Calculated properties

At the PBEsol level, BaO4IBr (Aea2, orthorhombic) shows a hole mass (harmonic mean over directions) of 1.338 m_e and a highest zone-centre vibration of the computed cell of 729.6 cm⁻¹.
At the LAK level, Pb5HgSe6 (C2/m, monoclinic) (remark: doubtful: it includes the strain energy of another functional's geometry) shows a formation energy of -0.51 eV per atom.